Simulation summary

| Compound | Symmetry | Case | Functional | Remark | Result |
|---|---|---|---|---|---|
| Cs2PdCl6 | #225 | - | GGA-PBEsol | - | shear modulus (Hill average) 6.68 GPa; Young's modulus (Hill average) 16.85 GPa; elastic constant C11 18.86 GPa; elastic constant C12 8.23 GPa; elastic constant C44 7.78 GPa |
| PbSiC | #44 | - | GGA-PBEsol | - | formation energy 1.0 eV/atom |
| Fe3Si | Fm-3m | -2.4% uniaxial strain along [001] | GGA-PBEsol | - | lowest optical phonon at the zone centre (negative if imaginary) 265.9 cm⁻¹ |
| PdNi2AgSn2 | #65 | - | r2SCAN+SOC | - | density of states within about 0.2 eV of the Fermi level 0.490 states/eV per atom |
| Mg3HgO4 | #129 | - | GGA-PBEsol | - | volume 11 Å³/atom |
| SiH3Br | Cmc21 | at 2 GPa | rVV10 | - | volume 15 Å³/atom |
| LaRh2Zn3 | #191 | - | SOGGA | - | volume 17 Å³/atom |
| Zn2SSe | #115 | at 4.5 GPa | MACE-MPA-0 (machine-learned potential) | without LO-TO splitting | highest zone-center phonon 324 cm-1 |